Zr<sub>3</sub>As<sub>2</sub> [Pnma], relaxed using the r2SCAN functional, b the shortest axis and a the longest
functional: r2SCAN + Boltzmann transport with a constant mean free path
remark: this method missed its lab check; the bands' parts of the mean Hall coefficient nearly cancel, so unequal scattering could change even its sign
apparent carrier density 1/(e·abs(⟨R<sub>H</sub>⟩)) at 295 K: 2.05 ×10²² cm⁻³
ratio of Hall mobility to mean free path (in nm) at 295 K: 0.968 cm²/(V s)

NH<sub>2</sub> on non-crystalline Al<sub>2</sub>O<sub>3</sub> with 7.2 F per nm², 0.90 intact molecules per nm²
functional: r2SCAN+rVV10
remark: one small patch, and a learned potential made the glass; the surface is metastable, as it has a lower form
Bader net charge on the adsorbed molecule or its fragments: 0.01 e
VL shift upon adsorption: -0.95 eV
absolute value of the Hirshfeld magnetic moment on the adsorbate: 0.92 Bohr magnetons

GaN, layered hexagonal, buckling suppressed by constraint, Dy dopant on 33.3% of cation sites, zero stress, one Ga<sub>32</sub>Dy<sub>16</sub>N<sub>48</sub> special quasirandom structure (SQS)
functional: r2SCAN
remark: not checked against measurements
lattice parameter a: 3.541 Å
c-axis lattice parameter: 4.871 Å

pair of neutral Br and Y atoms in vacuum, for the lowest-energy unrestricted determinant found
functional: scalar-relativistic PBE0
remark: unlike r2SCAN's
excess of α over β electrons at an interatomic distance of 1 Å: 0.00
excess of α over β electrons at an interatomic distance of 1.4 Å: 0.00

[Co(H<sub>2</sub>O)<sub>6</sub>]3+ + F- = [CoF(H<sub>2</sub>O)<sub>5</sub>]2+ + H<sub>2</sub>O (aqueous)
functional: ωB97M-V/SMD//B3LYP-D4 with 12 explicit outer waters
remark: this method missed its lab check; the method's mean absolute error on like measurements is 1.8 log units
lg K for complex formation at 25 °C: 4.8
standard Gibbs free energy of reaction at 25 °C: -27.1 kJ/mol

surface reaction SiClOCH(CH<sub>2</sub>N(CH<sub>3</sub>)<sub>2</sub>)(CH<sub>3</sub>)(ads) → SiOCH(CH<sub>2</sub>N(CH<sub>3</sub>)<sub>2</sub>)(CH<sub>3</sub>)(ads) + Cl(ads) on NiSi(111) (Ni/Si termination)
functional: optB88-vdW//rev-vdW-DF2
remark: the same calculation in rev-vdW-DF2 missed its lab check
intrinsic activation energy of the surface step, from the adsorbed reactant: 0.53 eV

Ge (Fd-3m) with Ga on 0.781% of the Ge sites (3.4×10²⁰ cm⁻³), periodic array of neutral dopants, at the undoped r2SCAN lattice, no spin-orbit coupling, conduction band edge taken at L
functional: r2SCAN
remark: the same calculation in HSE06 missed its lab check; the band edge that is followed isn't the host's outermost in this method
theoretical band-gap change ΔE<sub>g</sub> for jellium hole doping of the pure host to the same carrier concentration: 0.004 eV

α-cristobalite SiO<sub>2</sub>(101) with 4.9 Q3 silanols (single Si-OH) per nm², reaction O-SiMe3* + H → O-SiMe2* + CH4 (ligand's removal by a hydrogen atom; following O-H* + SiMe3(NMe2) → O-SiMe3* + HNMe2; the grafted Si is bonded to one O of the surface), 1.63 nm² simulation cell
functional: ωB97M-V//r2SCAN+rVV10 with a CCSD(T) cluster correction
remark: not checked against measurements; a lower path may exist
activation barrier relative to the adsorbed state: 1.26 eV
ΔE‡ measured from the infinitely separated reactants: 1.25 eV
E<sub>a</sub>,rev (from adsorbed products): 1.96 eV

OH-terminated amorphous HfO<sub>2</sub> (6.7 OH nm⁻²), Br atom (bonded to Hf; accepting an H bond from O; one of 3 alike) of intact adsorbed HfBr4, adsorption density 0.84 nm⁻²
functional: r2SCAN ΔSCF on r2SCAN+rVV10 geometries
remark: its lab check passed, but had no case like this; one small patch, and a learned potential made the glass
bromine 3d5/2 ionisation energy referred to the adsorbate-free surface's vacuum level after calibration against a single measured line: 73.22 eV

H-passivated Si(100)-2×1 with each dimer atom bonded to one H, reaction MoOF4 → MoOF3* + F* (opening one of the surface's Si-Si bonds), 1.18 nm² periodic slab model
functional: r2SCAN+rVV10
remark: not checked against measurements
ΔE, separated reactants → adsorbed products: -0.41 eV

amorphous InGaZnO_x (In/Ga/Zn molar ratio 4/2/3), O atom (bonded to 2 In and 2 Zn at 2.03 to 2.15 Å), sample 6, generated by quenching, no defect introduced
functional: r2SCAN with semicore states
remark: such values missed their lab check; a learned potential made the glass
¹⁷O C_Q: 2.96 MHz

(100)-oriented β-ZrF<sub>4</sub> surface, reaction ZrBr2* + F* + HBr(g) → ZrBr3* + HF(g) at a top Zr atom (originally bonded to 6 F), in-plane supercell area: 1.54 nm2
functional: r2SCAN+rVV10
remark: not checked against measurements; a state may be metastable
ligand-uptake reaction energy: 0.64 eV

pristine molybdenum (110) substrate, surface Mo atom (bonded to 10 Mo, and to Cl and Hf of the adsorbate; 0.1 Å above the adsorbate-free surface's top heavy atom; one of 3 alike) beside the adsorbed product of the step HfCl4 → HfCl3* + Cl*, adsorption density 0.89 nm⁻²
functional: r2SCAN on r2SCAN+rVV10 geometries
remark: the product may have lower forms
Bader atomic charge q(Mo) in the electronic ground state: 0.09 e
Bader charge of Mo with the core hole (hole charge included): -0.35 e
max–min spread in initial-state Mo 3d5/2 chemical shifts among like atoms: 0.07 eV

amorphous InGaZnO4 (cooled at 270 K/ps), Zn atom (bonded to 4 O at 1.93 to 2.04 Å), defect-free, quenched sample 1
functional: LAK on r2SCAN geometries
remark: such values missed their lab check; a learned potential made the glass
nuclear quadrupole coupling constant C_Q of ⁶⁷Zn: -23.2 MHz

initially clean TiN(100) with 1.4 nm⁻² of N replaced, each by 3 F, removal of one surface atom as TiF(g), in-plane supercell area: 0.71 nm2
functional: RPBE//r2SCAN+rVV10
remark: not checked against measurements; an upper bound
E<sub>removal</sub> (easiest site found, any ligands from the surface): 5.81 eV

rearranged form of bare β-Si3N4(0001), after replacing 2 N by 3 O at 2.7 places per nm², reaction 2 N(surface) + 3/2 O2(g) → 3 O(surface) + N2(g), in-plane supercell area: 1.50 nm2
functional: rev-vdW-DF2//r2SCAN+rVV10
remark: not checked against measurements; a rebuilt layer, which a real surface needn't reach; its edge-sharing tetrahedra may be unusually reactive
mean energy of reaction for building up this coverage from zero: -10.72 eV